Calculated properties

Fe on Ga's site next to interstitial H in wurtzite GaN (space group P63mc) (charge +1, spin 5/2, about C3v symmetry) was studied in r2SCAN on HSE06 geometries, where its net spin on all the Fe atoms equals 3.83 electrons, its net spin on all the Ga atoms equals 0.11 electrons, its net spin on all the H atoms equals 0.04 electrons and its net spin on all the N atoms equals 1.01 electrons.
Within DD-PBE0 on HSE06 geometries, Fe in an interstitial position (Fe_i) in β-silicon nitride (space group P6_3/m, No. 176) (charge state 0, total spin 1, approximate point group S6) is found to have a net spin on all the Fe atoms of 2.26 electrons, a net spin on all the N atoms of -0.12 electrons and a net spin on all the Si atoms of -0.14 electrons.
Fe in an interstitial position neighboring H in an interstitial position (Fe_i–H_i) in diamond cubic silicon (space group Fd-3m, No. 227) (net charge +1, S = 1 spin state, roughly Cs-symmetric) was studied in PBEsol on HSE06 geometries, where its net spin on all the Fe atoms equals 1.75 electrons, its net spin on all the H atoms equals -0.02 electrons and its net spin on all the Si atoms equals 0.27 electrons.